Calculated properties

Task: estimate the transition-state theory on optB88-vdW//r2SCAN+rVV10 result for the reaction [C6H6N]* + Hf(MeCp)2Me(OMe) → Me* + [C6H6N]Hf(MeCp)2(OMe)* (Hf(MeCp)2Me(OMe) = methoxo(methyl)bis(methylcyclopentadienyl)hafnium) at a full inhibitor layer of aniline (bound by aniline → C6H6N* + ½ H2; 2.7 per nm²) on clean W(110) (surface cell area 1.48 nm², p = 10 Pa) (remark: not checked against measurements; an unconfirmed saddle; with estimated vibrations).
Answer: log10(net TOF / s⁻¹) at 150 °C, without competing reactions -8.0, log10(net TOF / s⁻¹) at 250 °C, without competing reactions -7.5 and log10(net TOF / s⁻¹) at 350 °C, without competing reactions -7.4

Task: estimate the rev-vdW-DF2//r2SCAN+rVV10 result for tricarbonyl(trimethylenemethane)ruthenium adsorbed on a full inhibitor layer of (dimethylamino)trimethylsilane (bound by SiMe3(NMe2) → SiC5H14N* + ½ H2; 1.9 per nm²) on bare Ru(0001) (1.57 nm² cell) (remark: not checked against measurements; it binds more strongly between the inhibitors).
Answer: molecular ΔE_ads (negative for binding) -0.33 eV

Q: What does HSE06-D3(BJ)//r2SCAN+rVV10 give for the reaction O-H* + MoCl5 → O-MoCl4* + HCl at a full inhibitor layer of bis(dimethylamino)dimethylsilane (bound by SiMe2(NMe2)2 + H* → SiC4H12N* + C2H7N; 1.7 per nm²), less one molecule per cell, on amorphous HfO2 with 6.7 OH per nm² (1.19 nm² cell) (remark: not checked against measurements; an unconfirmed saddle; one patch of a glass that a learned potential made)?
A: The energy of the transition state with respect to the separated reactants is -1.82 eV and the transition-state energy difference between the inhibited and uninhibited surfaces (inhibited − uninhibited, each at its best site) is 0.54 eV.

Q: What does ωB97M-V//r2SCAN+rVV10 give for the reaction O-H* + RuCp2 → O-Ru(C5H5)* + CpH (RuCp2 = bis(cyclopentadienyl)ruthenium) on α-cristobalite SiO2(101) with 4.9 Q³ silanols per nm² (1.63 nm² surface unit cell) (remark: r2SCAN+rVV10 missed its lab check on barriers)?
A: The surface reaction barrier starting from the adsorbed state is 2.10 eV and the energy of the transition state with respect to the separated reactants is 1.23 eV.

Task: estimate the transition-state theory on rev-vdW-DF2//r2SCAN+rVV10 result for the reaction [C2H5S]* + Ru(tmm)(CO)3 → [C2H5S]Ru(tmm)(CO)2* + CO (Ru(tmm)(CO)3 = tricarbonyl(trimethylenemethane)ruthenium) at a full inhibitor layer of diethyl sulfide (bound by Et2S → C2H5S* + C2H5*; 2.2 per nm²), less one molecule per cell, on bare TiN(100) (1.78 nm² cell, gas at 10 Pa) (remark: not checked against measurements; a spectator ligand has slipped on or left its metal; an unconfirmed saddle; the top may be a constrained point on the way into the layer; with estimated vibrations).
Answer: log k (base 10, k in s⁻¹) for the surface reaction from the adsorbed state at 250 °C -2.4

Task: estimate the r2SCAN+rVV10 result for the reaction [C4H9S]* + Ru(EtCp)(dmpd) → dmpd* + [C4H9S]Ru(EtCp) (Ru(EtCp)(dmpd) = (2,4-dimethylpentadienyl)(ethylcyclopentadienyl)ruthenium) at a full inhibitor layer of butanethiol (bound by BuSH → C4H9S* + ½ H2; 6.1 per nm²), less one molecule per cell, on bare Cu(111) (1.48 nm² cell) (remark: not checked against measurements; an inhibitor lifts off the surface, over an unknown barrier; from a constrained structure, not a true saddle; its electronic state is in doubt).
Answer: energy of the transition state with respect to the separated reactants 4.51 eV and surface reaction barrier starting from the adsorbed state 5.14 eV